Calculated properties

Crystal & Space group & System & Method & Remark & Result \\
\hline
IrRu & P$\bar{6}$m2 & - & LDA & - & density of states N(E) averaged over approximately E$_{F}$ ± 0.2 eV 0.861 states/eV per atom; average electron speed at the Fermi level 5.629 10⁵ m/s \\
HfVO4 & - & (010) film, about 13 Å thick ({110} on the underlying tetragonal axes), with S for the outermost O & r2SCAN & - & density of states N(E) averaged over approximately E$_{F}$ ± 0.2 eV 0.266 states/eV per atom; DOS spin polarization near E$_{F}$ 100 %; largest atomic spin magnetic moment 1.019 Bohr magnetons \\
(11$\bar{2}$0) AgAl$_{6}$CoCu$_{2}$ surface & P3m1 & 6.2 Å thick & PBEsol & doubtful & density of states N(E) averaged over approximately E$_{F}$ ± 0.2 eV 0.395 states/eV per atom \\
titanium monosilicide (TiSi) & Cmmm & (100) face, 7.2 Å thick & PBEsol & doubtful & density of states N(E) averaged over approximately E$_{F}$ ± 0.2 eV 0.690 states/eV per atom \\
(010) Ni$_{3}$Te$_{2}$ surface & P2$_{1}$/m & 3.7 Å thick & PBE & - & density of states N(E) averaged over approximately E$_{F}$ ± 0.2 eV 0.861 states/eV per atom \\
(110) AlHf$_{3}$N surface & Cmcm & 12.6 Å thick & PBEsol & - & density of states N(E) averaged over approximately E$_{F}$ ± 0.2 eV 0.747 states/eV per atom \\
copper (Cu) & Fm$\bar{3}$m & (001) face, 9.1 Å thick & PBEsol & - & density of states N(E) averaged over approximately E$_{F}$ ± 0.2 eV 0.289 states/eV per atom \\
AuCu4 & R-3m & (10-11) surface, 9.2 Å film & r²SCAN+rVV10 & - & density of states N(E) averaged over approximately E$_{F}$ ± 0.2 eV 0.281 states/eV per atom \\
AlCu & - & (11-20) film, about 8 Å thick ({110} on the underlying cubic axes), with Pt for the outermost Cu & r2SCAN & doubtful & density of states N(E) averaged over approximately E$_{F}$ ± 0.2 eV 0.335 states/eV per atom \\
(110) AuCu$_{2}$Ti surface & P4/mmm & 4.5 Å thick & PBEsol & - & density of states N(E) averaged over approximately E$_{F}$ ± 0.2 eV 0.952 states/eV per atom; DOS spin polarization near E$_{F}$ 16.84 %; largest atomic spin magnetic moment 0.208 Bohr magnetons \\
(100) Ge$_{2}$IrPt surface & Pmn2$_{1}$ & 9.1 Å thick & r2SCAN & - & density of states N(E) averaged over approximately E$_{F}$ ± 0.2 eV 0.455 states/eV per atom \\
(100) MnNaP surface & P4/nmm & 7.5 Å thick & PBE & - & density of states N(E) averaged over approximately E$_{F}$ ± 0.2 eV 0.660 states/eV per atom; DOS spin polarization near E$_{F}$ -40.76 %; largest atomic spin magnetic moment 2.822 Bohr magnetons \\
Ni$_{2}$Sc$_{2}$Sn & P4/mbm & - & r2SCAN & - & density of states N(E) averaged over approximately E$_{F}$ ± 0.2 eV 0.629 states/eV per atom \\
(110) HfW surface & Pm$\bar{3}$m & 7.0 Å thick & PBEsol & - & density of states N(E) averaged over approximately E$_{F}$ ± 0.2 eV 1.346 states/eV per atom \\
(100) TiW surface & Cmmm & 6.3 Å thick & LDA & - & density of states N(E) averaged over approximately E$_{F}$ ± 0.2 eV 1.682 states/eV per atom \\
AlSc$_{3}$ & - & film, in (111) orientation,, approximately 10 Å thick, with Ni on the outermost Sc sites & PBEsol & - & density of states N(E) averaged over approximately E$_{F}$ ± 0.2 eV 0.820 states/eV per atom \\
CoFe$_{3}$ & Pmma & - & PBEsol & doubtful & density of states N(E) averaged over approximately E$_{F}$ ± 0.2 eV 0.642 states/eV per atom; DOS spin polarization near E$_{F}$ 9.52 % \\
(100) ordered TiNiGe$_{0.5}$Si$_{0.5}$ surface & Pmn2$_{1}$ & 7.3 Å thick & LDA & - & density of states N(E) averaged over approximately E$_{F}$ ± 0.2 eV 1.012 states/eV per atom \\
(11$\bar{2}$0) AuCd surface & P$\bar{6}$m2 & 9.1 Å thick & PBEsol & - & density of states N(E) averaged over approximately E$_{F}$ ± 0.2 eV 0.329 states/eV per atom \\
Hf2TiN3 & I4/mmm & (110) surface, 8.9 Å film & PBE & - & density of states N(E) averaged over approximately E$_{F}$ ± 0.2 eV 0.440 states/eV per atom \\
(001) bcc elemental iron surface & - & 4.2 Å thick & PBE & - & density of states N(E) averaged over approximately E$_{F}$ ± 0.2 eV 1.171 states/eV per atom; DOS spin polarization near E$_{F}$ -70.86 %; largest atomic spin magnetic moment 3.070 Bohr magnetons \\
(001) CN$_{2}$NbTi$_{2}$ surface & Immm & 13.7 Å thick & PBE & - & density of states N(E) averaged over approximately E$_{F}$ ± 0.2 eV 0.441 states/eV per atom \\
(001) rock salt germanium carbide surface & Fm$\bar{3}$m & 10.8 Å thick & r²SCAN+D3(BJ) & - & density of states N(E) averaged over approximately E$_{F}$ ± 0.2 eV 0.305 states/eV per atom \\
niobium metal (Nb) & - & film, in (111) orientation,, approximately 8 Å thick, with Ta on the outermost Nb sites & PBEsol & - & density of states N(E) averaged over approximately E$_{F}$ ± 0.2 eV 1.247 states/eV per atom \\
InAlAsSb & R3m & - & PBE+D3(BJ) & doubtful & density of states N(E) averaged over approximately E$_{F}$ ± 0.2 eV 0.034 states/eV per atom \\
GST-124 (GeSb$_{2}$Te$_{4}$) & R$\bar{3}$m & (10$\bar{1}$1) face, 3.8 Å thick & PBEsol & - & density of states N(E) averaged over approximately E$_{F}$ ± 0.2 eV 0.509 states/eV per atom \\
C$_{2}$GaV & P3m1 & - & PBE & - & density of states N(E) averaged over approximately E$_{F}$ ± 0.2 eV 0.284 states/eV per atom \\
MoSe$_{4}$Ta & Pmmn & isolated sheet, 2-layer & r²SCAN+rVV10 & - & density of states N(E) averaged over approximately E$_{F}$ ± 0.2 eV 0.531 states/eV per atom \\
WSTe & Pm & sheet, 2 layers & vdW-DF-cx & - & density of states N(E) averaged over approximately E$_{F}$ ± 0.2 eV 0.277 states/eV per atom \\
HfIr3 & Pm-3m & (111) surface, 4.5 Å film & r2SCAN & - & density of states N(E) averaged over approximately E$_{F}$ ± 0.2 eV 0.666 states/eV per atom \\
1T-titanium(IV) selenide & - & isolated sheet, 3-layer & r2SCAN & - & density of states N(E) averaged over approximately E$_{F}$ ± 0.2 eV 0.224 states/eV per atom \\
PtTe & - & film, in (10$\bar{1}$0) orientation,, approximately 7 Å thick, with S on the outermost Te sites & PBE & - & density of states N(E) averaged over approximately E$_{F}$ ± 0.2 eV 0.648 states/eV per atom \\